First-principles data

A hydroxyl's O at interstitial H (charge +1) in amorphous InGaZnO4 (a-InGaZnO4) was studied in r2SCAN with half a core hole (remark: such values missed their lab check; a learned potential made the glass; some sites aren't minima in HSE06; some sites include a lasting rearrangement of the glass), where its O K-edge absorption centroid shift relative to the same atom without the defect, averaged over 66 sites equals 1.33 eV, its shift of the intensity-weighted mean energy of the oxygen K-edge absorption from the same atom's defect-free value, minimum over 66 sites equals 0.74 eV, its first-moment (centroid) shift ΔE of the O K-edge absorption versus the same atom in the defect-free host, highest of 66 sites equals 1.89 eV and its 1σ width of the distribution of O K-edge absorption centroid shifts over 66 sites equals 0.21 eV.